DFT results

Mo2NiRu3 (No. 187)
functional: LDA
net spin moment: 0.0 Bohr magnetons per atom

Cu2FeNi (No. 99)
functional: HSE
net spin moment: 1.0 Bohr magnetons per atom